Computed values

When CsLiCu2Br4 in I222, #23 (-1% axial strain in the [100] direction) is calculated with DD-RSH-CAM (remark: doubtful: the differences between the cells may be largely numerical noise or rounding), the calculated energy gap is 5.87 eV.